Simulation summary

Within r²SCAN, CoCu2Ga6 (Immm) is found to have a density of 7.23 g/cm³, an energy above competing phases of 28 meV/atom, a cohesive energy of 3.40 eV/atom and a states at Fermi level of 0.36 per eV per atom.
Within HSE06, Li$_3$BF$_2$ (P$\bar{6}$m2, #187) is found to have a computed least direct gap of 0.41 eV.
Within r²SCAN, ScMn$_6$Ga$_2$Sn$_4$ (P6/mmm, #191) is found to have a volume of 18.1 Å³ per atom.
MnAl$_5$(PO$_4$)$_6$ (F222, #22) was studied in r²SCAN, where its largest atomic moment equals 3.13 μB, its magnetisation equals 0.00 T and its lead of parallel spins over the best other order equals -9 meV per magnetic atom.